Simulation summary

* gaseous SiEt2Cl, name: chlorodiethylsilicon: binary-encounter-Bethe (BEB) theory on G0W0 levels//ωB97X-D3(BJ) (remark: not checked against measurements) total EI cross section (70 eV) 19.2 Å², total EI cross section (100 eV) 18.3 Å², total EI cross section (200 eV) 14.1 Å², total EI cross section (500 eV) 8.05 Å², total EI cross section (1000 eV) 4.82 Å²